DFT results

ωB97M-V//ωB97X-D3(BJ) gives gaseous WH2(HCOO)Cp a triplet energy relative to the singlet state of 16.1 kJ/mol.
r²SCAN-D4//ωB97X-D3(BJ) gives gaseous Mo(OSiH2OSiH2OH)(N(CH3)2)3 a triplet energy relative to the singlet state of 17.2 kJ/mol.
PW6B95-D3(BJ)//ωB97X-D3(BJ) predicts that gaseous RuO(chd)(CO)2 (chd: 1,3-cyclohexadiene) (remark: a species has a lower, rearranged form) has a triplet energy relative to the singlet state of 36.1 kJ/mol.
ωB97M(2)//PBE0-D3(BJ) gives gaseous Ru(allyl)2 (remark: a ground state's spin is unsure) a singlet–triplet gap, E(triplet) − E(singlet) of 31.1 kJ/mol.
ωB97M-V//PBE0-D3(BJ) predicts that gaseous [VEt4]2 (remark: spin-contaminated; a ground state's spin is unsure; a species has a lower, rearranged form) has a singlet–triplet gap, E(triplet) − E(singlet) of 0.1 kJ/mol.
PW6B95-D3(BJ)//ωB97X-D3(BJ) gives gaseous MoH2(CH3)Cp a triplet energy relative to the singlet state of 37.0 kJ/mol.
PBE0-D3(BJ) predicts that gaseous Ni(dmamp)2 (dmamp: 1-dimethylamino-2-methyl-2-propoxo) (remark: a ground state's spin is unsure) has a singlet–triplet gap, E(triplet) − E(singlet) of 8.6 kJ/mol.
ωB97M(2)//PBE0-D3(BJ) predicts that gaseous Os(PF3)4 has a singlet–triplet gap, E(triplet) − E(singlet) of 43.7 kJ/mol.